Simulation summary

When GaSnTe (C2/m) is calculated with rVV10, the volume per atom is 33.7 Å^3/atom.

We ran HSE06 hybrid DFT on W substituting for Nb in Nb2Pd9Bi (P4/mmm) (1 in 4) and found that its density of electronic states g(E) within roughly 0.4 eV on either side of the Fermi level is 0.509 states/eV per atom.

We ran TPSS on the (110) surface of Al2AsBi (I-42d) (4.3 Å film) (remark: doubtful: it includes the strain energy of another functional's geometry) and found that its specific surface energy is 0.42 J m-2.

We ran r2SCAN meta-GGA on Ge substituting for In in SrAu2In (R-3m) (1 in 8) and found that its density of electronic states g(E) within roughly 0.4 eV on either side of the Fermi level is 0.445 states/eV per atom.